At the r²SCAN+D3(BJ) level, LaYAl2O6 (I-42m) (+3% biaxial strain in the (100) plane, other dimensions held) shows a CBM effective mass of 0.66 m_0.
According to PBEsol, cubic vanadium carbide (P = 10 GPa) has a lattice parameter along the a axis of 4.076 Å, a theoretical density of 6.173 g/cc, a ⟨d_NN⟩ of 2.038 Å, a distance from carbon to the closest atom in its first coordination shell of 2.038 Å, a first-shell C bond distance (max.) of 2.038 Å and a relative change in volume ΔV/V_0 of -2.855 %. When VC (Fm-3m) at ambient pressure is measured, a = 4.16 Å and the density is 5700 kg/m³.
According to revPBE+D3(BJ), CaMgSeTe (R3m) has a C13 of 34.97 GPa, a C33 of 90.80 GPa and a C44 of 41.90 GPa.
According to MACE-MPA-0 (machine-learned potential), Zn₅S₂SeTe₂ (R3m) has a bulk modulus B_0 of 49 GPa.